According to r2SCAN+rVV10, a Rh dopant on a Cd site in zinc-blende cadmium telluride (F-43m, No. 216) (remark: this charge state isn't settled) has a QTAIM charge of the Rh atom with the defect in the +1 charge state of 0.06 e.
According to r2SCAN meta-GGA, a Rh dopant on a Ba site in rhombohedral BTO has a QTAIM charge of the Rh atom with the defect in the +2 charge state of 1.55 e, a QTAIM charge of the Rh atom with the defect in the +1 charge state of 1.29 e, a QTAIM charge of the Rh atom with the defect in the 0 charge state of 0.95 e and a QTAIM charge of the Rh atom with the defect in the -1 charge state of 0.61 e.